With DFT-LDA, we obtain for monoclinic P21/c Hf$_{0.75}$Zr$_{0.25}$O$_2$ doped with 6.25% Si on the cation sites (stress-free, Hf$_{23}$Zr$_7$Si$_2$O$_{64}$ SQS supercell, one configuration) (remark: not checked against measurements) a relative energy with respect to the ferroelectric Pca2_1 phase of -40.8 meV per formula unit.

Calculations on monoclinic (P21/c) ZrO2 with Al on 3.12% of the cation sites and Cl on 1.56% of the anion sites (stress-free, one quasi-random Zr31AlO63Cl cell) with DFT-LDA (remark: not checked against measurements) yield a relative energy with respect to the ferroelectric Pca2_1 phase of -37.4 meV per formula unit.

With DFT (r2SCAN), we obtain for orthorhombic antipolar Hf$_{0.5}$Zr$_{0.5}$O$_2$ (space group No. 61, Pbca) containing thulium on 18.8% of its cation sites and charge-balancing oxygen vacancies on 4.69% of its O sites (stress-free, Hf$_{13}$Zr$_{13}$Tm$_6$O$_{61}$ SQS supercell, one configuration) (remark: not checked against measurements; the polar phase is strongly distorted; a more distorted form of the stress-free antipolar phase is lower) a relative energy with respect to the ferroelectric Pca2_1 phase of -1.2 meV per formula unit.

With r²SCAN+rVV10, we obtain for non-polar orthorhombic (Pbcn) Hf0.5Zr0.5O2 with La on 6.25% of the cation sites and Cl on 3.12% of the anion sites (stress-free, one quasi-random Hf15Zr15La2O62Cl2 cell) (remark: not checked against measurements) a relative energy with respect to the ferroelectric Pca2_1 phase of 40.6 meV per formula unit.

Calculations on orthorhombic antipolar HfO$_2$ (space group No. 61, Pbca) containing holmium on 6.25% of its cation sites and charge-balancing oxygen vacancies on 1.56% of its O sites (stress-free, Hf$_{30}$Ho$_2$O$_{63}$ SQS supercell, one configuration) with r²SCAN+rVV10 (remark: not checked against measurements) yield a relative energy with respect to the ferroelectric Pca2_1 phase of -15.4 meV per formula unit.

Calculations on ZrO$_2$ with the monoclinic P21/c structure and dual cation substitution by Ba (3.12%) and W (3.12%) (stress-free, Zr$_{30}$BaWO$_{64}$ SQS supercell, one configuration) with DFT-LDA (remark: not checked against measurements) yield a relative energy with respect to the ferroelectric Pca2_1 phase of -29.6 meV per formula unit.

Calculations on Ca/Nb co-doped orthorhombic Pbcn HfO$_2$ with 6.25% Ca and 12.5% Nb on the cation sites (stress-free, Hf$_{26}$Nb$_4$Ca$_2$O$_{64}$ SQS supercell, one configuration) with DFT (PBEsol) (remark: not checked against measurements) yield a relative energy with respect to the ferroelectric Pca2_1 phase of 48.6 meV per formula unit.

With DFT (PBEsol), we obtain for cation-anion co-doped m-HfO$_2$ (P21/c), Y on 6.25% of cation sites, H on 3.12% of anion sites (stress-free, Hf$_{30}$Y$_2$O$_{62}$H$_2$ SQS supercell, one configuration) (remark: not checked against measurements) a relative energy with respect to the ferroelectric Pca2_1 phase of -52.7 meV per formula unit.

With HSE06 on r²SCAN+rVV10 geometries, we obtain for monoclinic (P21/c) Hf0.5Zr0.5O2 with Al on 3.12% of the cation sites, Gd on 3.12% of the cation sites and compensating vacancies on 1.56% of the O sites (stress-free, one quasi-random Hf15Zr15AlGdO63 cell) (remark: not checked against measurements) a relative energy with respect to the ferroelectric Pca2_1 phase of -57.5 meV per formula unit.

With HSE06 on r²SCAN+rVV10 geometries, we obtain for antipolar orthorhombic (Pbca) HfO2 with Sr on 3.12% of the cation sites, compensating vacancies on 1.56% of the O sites and uncompensated vacancies on 3.12% of the O sites (stress-free, one quasi-random Hf31SrO61 cell) (remark: not checked against measurements) a relative energy with respect to the ferroelectric Pca2_1 phase of -11.9 meV per formula unit.

With HSE06 on r²SCAN+rVV10 geometries, we obtain for P42/nmc-phase HfO$_2$ whose cation sites are 6.25% Eu and whose O sites are 1.56% vacant, the vacancies compensating the dopant (stress-free, Hf$_{30}$Eu$_2$O$_{63}$ SQS supercell, one configuration) (remark: the same calculation in r2SCAN+rVV10 missed its lab check; the tetragonal cell is distorted, and is tetragonal only on average) a relative energy with respect to the ferroelectric Pca2_1 phase of 27.2 meV per formula unit.

Calculations on non-polar orthorhombic (Pbcn) Hf0.5Zr0.5O2 with C on 3.12% of the anion sites and compensating vacancies on 3.12% of the O sites (stress-free, Hf$_{16}$Zr$_{16}$C$_2$O$_{60}$ SQS supercell, one configuration) with HSE06 on r²SCAN+rVV10 geometries (remark: not checked against measurements) yield a relative energy with respect to the ferroelectric Pca2_1 phase of 108.9 meV per formula unit.